| Formula | Space group | Case | Theory | Remark | Result |
|---|---|---|---|---|---|
| 4H-silicon carbide | P63mc, no. 186 | Cl atom occupying a C lattice site (Cl_C), 4H polytype, C(h) site, q = +3, no phonon-carrier scattering, defect concentration 1×10²⁰ cm⁻³, directionally averaged | HSE06 (partly with r²SCAN force constants) + T-matrix and Boltzmann transport | the same calculation in r2SCAN missed its lab check on dopants that give free carriers; the defect's scattering is probably a little low; from a small supercell, whose images affect the defect strongly | phonon thermal conductivity degradation (T = 300 K) 49 %; 1/κ_defective − 1/κ_pristine at 300 K 2.1 m K/kW |
| freestanding (011)-oriented monoclinic ZrO2 (P21/c) thin film with a thickness of 8 cation layers | - | HF coverage of 3 per 38 Å² on each side | PBEsol on r²SCAN+rVV10 geometries | not checked against measurements | E_surf (mean of both faces, relative to the crystal and free HF at 0 K) -0.87 J/m2; formation energy relative to monoclinic P21/c bulk and gas-phase HF at 0 K -256.2 meV per cation; adsorption energy per HF relative to the bare film (negative if favorable) -1.859 eV |
| amorphous form of InGaZnO4 | - | In atom (bonded to 5 O at 2.05 to 2.42 Å), pristine structure from quench run 6 | DFT-r2SCAN | such values missed their lab check, which had only other elements; a learned potential made the glass | QCC C_Q for In-115 229 MHz; EFG asymmetry parameter η 0.18 |
| diamond cubic silicon | Fd-3m, no. 227 | Zn–Fe defect pair (Zn_Si–Fe_i), charge -1, spin 3/2, about C3v symmetry, nucleus: Si with 4 Si at 2.34 to 2.37 Å, 4.44 Å from the atom with the most spin, mean of 6 alike | DFT-HSE06 | the isotropic part lacks core polarization | smallest-magnitude principal value of the ²⁹Si hyperfine tensor -2.48 MHz; middle principal silicon-29 HFC value by magnitude -2.73 MHz; ²⁹Si principal hyperfine coupling constant of largest magnitude -3.52 MHz |
| [RuF2(H2O)4] in water | - | geometry: octahedral, multiplicity: 1 | B3LYP-D4/C-PCM with no outer waters | - | highest vibrational wavenumber in the harmonic approximation 3798 1/cm |
| gaseous IrO2Br2 | - | name: dibromodioxoiridium | ωB97M-V//ωB97X-D3(BJ) | not checked against measurements; unsure, as CCSD(T) disagrees; the double hybrid and the other functionals disagree | IE_v 9.87 eV |
| O in place of one Si atom 3.1 Å below the Si-terminated C54-TiSi2(111) surface | - | axes a < b < c, O relaxes off the site | RPBE on rescaled rev-vdW-DF2 geometries | the same calculation in rev-vdW-DF2 missed its lab check on pure metals; the clean surface is partly reconstructed | O_Si defect formation energy with chemical potentials from gas-phase H2O minus H2 for O and the elemental solid for Si 1.74 eV; segregation energy relative to the equivalent site 4.4 Å below the surface (negative if this site is favored) -0.30 eV |
| gas-phase reaction MoCl4(NCMe)2 → MoCl4(NCMe) + MeCN | - | NCMe: acetonitrile | a collision-limit estimate on r²SCAN-D4//PBE0-D3(BJ) | not checked against measurements | log10 of an upper bound on the high-pressure rate constant in s⁻¹ at 200 °C 11.4; log10 of an upper bound on the high-pressure rate constant in s⁻¹ at 300 °C 12.5 |
| O_i in a-In-Ga-Zn-O (In:Ga:Zn = 1:3:6) | - | at a site where it rests at charge 0 as a peroxide ion, with O bonded to Zn at 1.97 Å, In at 2.19 Å, and O bonded to Ga at 1.86 Å, Zn at 2.13 Å, Zn at 2.23 Å | HSE06 (relaxed in HSE06) | a learned potential made the glass; not checked against measurements, and a related check on crystals missed; one site in one model | (0/2-) CTL above the VBM 1.45 eV |
| SiH3-SiH3 + NH3 reaction in water (Si–Si cleavage, cluster model of Si) | - | microsolvated by 3 additional H2O, c(etchant) = 1 mol/L, direct path without an adduct | LC-ωPBE-D3(BJ)/SMD//B3LYP-D4 | this method missed its lab check; no saddle was found, so a constrained structure stands in for it | G_rel of the first TS (Si-N forming, Si-Si breaking) at 25 °C, referenced to the free reactants 153.4 kJ/mol |
| amorphous ternary oxide containing indium and zinc in a mole ratio of 1 to 5 | - | O atom (bonded to 1 In and 3 Zn; 3.50 Å from the defect) at interstitial H (charge +1; as a hydroxyl; nearest metals Zn at 2.4 Å, In at 2.8 Å, Zn at 2.8 Å, Zn at 2.8 Å and In at 2.9 Å) | DFT-r2SCAN | such values missed their lab check; a learned potential made the glass; includes a lasting rearrangement of the glass | ¹⁷O C_Q 5.11 MHz; EFG asymmetry parameter η 0.31 |
| reaction Co(CO)3(NO)(g) → Co(s) + 3 CO(g) + NO(g) | - | - | ωB97M(2) with measured sublimation enthalpies | the same calculation in ωB97M-V missed its lab check | Δ_rH(298 K) 4.28 eV |
| wurtzite beryllium oxide | - | As atom occupying an O lattice site (As_O), charge state -1, free-carrier scattering neglected, defect concentration 1 × 10²⁰ cm⁻³, directionally averaged | r²SCAN + T-matrix and Boltzmann transport | this method missed its lab check on dopants that give free carriers; the defect's scattering is probably a little low; the change in the bonds probably reaches beyond the atoms calculated | κ_lat at 300 K with boundary scattering (L = 20 nm) 39.0 W m-1 K-1; κ_lat at 300 K with boundary scattering (L = 100 nm) 74.1 W m-1 K-1; κ_lat at 300 K with boundary scattering (L = 1000 nm) 107 W m-1 K-1 |
| TaN(001)/a-Al2O3/TaN(001) sandwich structure with 4.8 additional oxygen atoms per square nanometre | - | interface index 1 | LAK | one small model of the interface; the same calculation in HSE06 failed its lab check on electron barriers | hole barrier height from the Fermi level to the oxide VBM 3.28 eV |
| near-interface Ga dangling bond with three N back-bonds at Si3N4 on both polar faces of Al0.25Ga0.75N | - | 0.6 Å into the Al0.25Ga0.75N from interface 1, the metal face, (0001), of Al0.25Ga0.75N against Si3N4, total charge 0, reaction: Ga-H + H′2 → Ga-H′ + HH′ | r²SCAN+rVV10 + transition-state theory with a kT/h prefactor | one path at one site in one model; the bonds that change differ from those named; not checked against measurements | base-10 logarithm of the zero-point-corrected forward rate in s⁻¹ at 125 °C 0.5; base-10 logarithm of the zero-point-corrected forward rate in s⁻¹ at 400 °C 5.8; log10 of the ZPE-corrected reverse rate constant in s⁻¹ at 125 °C 0.5; log10 of the ZPE-corrected reverse rate constant in s⁻¹ at 400 °C 5.8 |
| MoO2Cl2 adsorbed on Si0.5Ge0.5(100)-(2×1), with one Cl on each dimer atom | - | coverage 0.82 per nm², reacted: MoO2Cl3 (with Cl from the surface, on Si) | rev-vdW-DF2//r²SCAN+rVV10 | not checked against measurements; one random arrangement of the alloy; other products may be lower | energy of reactive adsorption from the gas phase, negative for exothermic adsorption -0.50 eV |